Computed values

hexagonal TiSiC$_{2}$ (No. 186), -3% biaxial strain in the (10-10) plane by HSE06 => calculated E$_{g}$ 1.65 eV
monoclinic Zn$_{2}$SnSeS$_{3}$ (No. 8) by HSE06 => highest Γ-point phonon frequency of the simulation cell 350.7 1/cm, mixing enthalpy with respect to I$\bar{4}$2m Zn$_{2}$SnSe$_{4}$ and I$\bar{4}$2m Zn$_{2}$SnS$_{4}$ 2.855 meV/atom
AuIn2 (Fm-3m), +1% biaxial strain in the (110) plane by MACE-MPA-0 (machine-learned potential) (remark: without LO-TO splitting) => highest phonon wavenumber at q = 0 (without LO–TO splitting) 107 1/cm
rhombohedral InAlPSb (No. 160), -1.2% uniaxial strain along [1-100] by r2SCAN => strain energy E$_{s}$ 0.989 meV/atom, uniaxial stress σ (positive in tension) -0.964 GPa
trigonal Ti$_{3}$TaGa$_{2}$C$_{2}$ (No. 156) by OFR2 => formation energy -0.82 eV atom⁻¹
trigonal ordered Ge$_{0.75}$Sn$_{0.25}$ (No. 164) by r2SCAN => atomic volume 25.8 A^3/atom
NbPt6Ga (P4/mmm) by BEEF-vdW => formation energy -0.55 eV atom⁻¹
orthorhombic zinc germanium nitride, +2.25% biaxial strain in the (001) plane by r2SCAN => ε(0) 10.7
rhombohedral ordered Cd$_{0.75}$Hg$_{0.25}$Te (No. 160), at 2 GPa by PBEsol => atomic volume 32.8 A^3/atom
tetragonal Sr$_{2}$ZnTe$_{2}$F$_{2}$ (No. 115) by RS-DDH => calculated direct band gap 3.042 eV
orthorhombic Ru$_{2}$CuPtO$_{8}$ (No. 71), -1% biaxial strain in the (100) plane by r2SCAN => atomic volume 10.3 A^3/atom
tetragonal Li$_{2}$MnSnSe$_{4}$ (No. 82), -3% biaxial strain in the (001) plane by SCAN => largest on-site spin moment 4.382 μB
Mn2RhB2 (Cmmm), +3% shear strain between [010] and [001] by HSE12s => D(E) averaged from about 0.2 eV below to about 0.2 eV above E$_{F}$ 0.223 states/eV per atom, spin polarization near the Fermi level 8.92 %, largest on-site spin moment 4.136 μB
Y5Ge2O12 (C2/m) by SOGGA => D(E) averaged from about 0.4 eV below to about 0.4 eV above E$_{F}$ 0.642 states/eV per atom
hexagonal GaBNAs (No. 187) by HSE06+D3 => calculated direct band gap 0.706 eV
cubic HfGe$_{5}$N$_{8}$ (No. 216) by r2SCAN => atomic volume 10.5 A^3/atom
cubic Al$_{2}$RuPd (No. 225) by HSE06 => formation energy -0.99 eV atom⁻¹
hexagonal SrPdZn (No. 187) by PBEsol (remark: without LO-TO splitting) => highest phonon wavenumber at q = 0 (without LO–TO splitting) 193 1/cm
triclinic CuAgCd$_{2}$Ga$_{2}$Se$_{6}$ (No. 1) by TM => calculated E$_{g}$ 0.00 eV
trigonal MgLaNi$_{2}$Bi$_{2}$ (No. 164) by PET-OMat-S (machine-learned potential) => lowest optical phonon frequency at Γ (imaginary shown as negative) 53.04 1/cm
monoclinic Ba$_{2}$PbGeO$_{6}$ (No. 4) by r2SCAN => formation energy -2.13 eV atom⁻¹
cubic zinc hexafluorotitanate (No. 225) by SevenNet-0+D3(BJ) (machine-learned potential) => VRH shear modulus G 30.95 GPa, aggregate Young's modulus Y (VRH) 82.64 GPa, elastic modulus C$_{11}$ 163.2 GPa, elastic modulus C$_{12}$ 43.69 GPa, elastic modulus C$_{44}$ 19.27 GPa, Voigt-Reuss-Hill Poisson ratio ν$_{VRH}$ 0.335
monoclinic Au$_{2}$Cu$_{2}$In (No. 12) by PBEsol => bulk elastic modulus 141 GPa
AlZrSiN (P63mc) by MACE-MPA-0 (machine-learned potential) (remark: doubtful: it relaxed to a cell whose proportions differ from the given one's by over 8%) => atomic volume 14.0 A^3/atom